Computed values

Calculations on rubidium chloride (RbCl3) in #166 with MACE-MPA-0+D3(BJ) (machine-learned potential) yield a bulk modulus K of 12 GPa. Calculations on SrCo2GeP in #107 with r²SCAN yield an average DOS within approximately ±0.2 eV of the Fermi level of 0.462 states/eV per atom, a direction-averaged ωp of 3.431 eV, an unscreened plasma energy in the basal plane of 3.779 eV, an unscreened plasma frequency along c of 2.599 eV, a directionally averaged resistivity–mean free path product of 18.44 10⁻¹⁶ Ω m² and a basal-plane ρλ of 15.68 10⁻¹⁶ Ω m². Calculations on CdHgS2 in R3m (at 6 GPa) with HISS yield a cell volume per atom of 23.4 A^3/atom. Calculations on cesium tantalum niobium oxide (Cs2TaNbO6) in #38 with MACE-MPA-0+D3(BJ) (machine-learned potential) yield a cell volume per atom of 16.0 A^3/atom. Calculations on intermetallic Ba3La in #225 with HSE yield a formation enthalpy of 0.16 eV/atom. Calculations on intermetallic Sc3HfZr2Ni6 in #12 (under biaxial strain of -1% in the (001) plane) with HSE yield a cell volume per atom of 15.8 A^3/atom. Calculations on zirconium tantalum silicide (ZrTaSi) in #129 with PET-OMAD-S (machine-learned potential) yield a lowest optical phonon frequency at Γ (imaginary shown as negative) of 127.0 cm-1. Calculations on intermetallic Zr2Ni2Sn in #65 with r²SCAN yield an a-axis lattice constant of 4.021 Å, a lattice parameter b of 13.14 Å, a cell length c of 3.321 Å, a density ρ of 7.920 g cm⁻³, an average nearest-neighbor distance of 2.576 Å and a smallest first-neighbour distance of nickel of 2.453 Å.